{"formula": "adsorbate-free TiN(100) versus a-Si3N4 with coverages of 4.3 NH2 nm⁻² and 4.3 NH nm⁻²", "case": "initial uptake of TiI4 with no inhibitor, precursor pressure at the surface 10 Pa", "xc": "transition-state theory on rev-vdW-DF2//r2SCAN+rVV10 (no better than guessing on published processes)", "remark": "this method missed its lab check on sticking probabilities; first steps on ideal surfaces, not a film's selectivity; one patch of a glass that a learned potential made; the slab has a lower form; this approach missed its lab check on selectivity; uptake on TiN(100) may be too high", "decimal log of the ratio of uptake rates on TiN(100) and on Si3N4 at 250 °C": 1.5, "decimal log of the ratio of uptake rates on TiN(100) and on Si3N4 at 400 °C": 2.6, "decimal log of the ratio of uptake rates on TiN(100) and on Si3N4 at 550 °C": 3.3}